A neutral B atom on Al's site in H-covered AlN(0001)-(2×2) surface with N adatoms (surface supercell of 1.00 nm²) was studied in HSE06-D3(BJ)//r2SCAN+rVV10 (remark: r2SCAN+rVV10 missed its lab check), where its segregation energy from the fifth atomic layer to a covered top-layer site (negative if favourable) equals -1.01 eV.